Calculated properties

crystal, symmetry, case, theory, remark, enthalpy of formation [eV atom⁻¹]
NbTaPSbS2, Cm, "(1,1) superlattice", PET-OMAD-S (machine-learned potential), -, -0.75
Zn2STe, P-4m2, -, LAK, doubtful: it includes the strain energy of another functional's geometry, -0.76
InGa3As2Sb2, Pm, -, PBEsol, -, -0.16
gallium sulfide (GaS), -, isolated sheet, PET-MAD-S 1.6+D3(BJ) (machine-learned potential), -, -0.80